Computed values

Calculations on CrZrCN (R3m, rhombohedral) with DFT-r2SCAN (remark: not the ground state) yield a lowest zone-center optical phonon frequency (negative if imaginary) of 180.0 cm⁻¹. With DFT-r2SCAN, we obtain for B2AsN (P-4m2, tetragonal) (at 2 GPa) a lowest zone-center optical phonon frequency (negative if imaginary) of 326.1 cm⁻¹.